Calculated properties

When SrSc15Ge32 [Cm] is calculated with r²SCAN, the net spin moment is 0.00 Bohr magnetons per atom.
When MnGa4 [Im-3m] is calculated with r²SCAN, the formation energy is -0.14 eV atom⁻¹.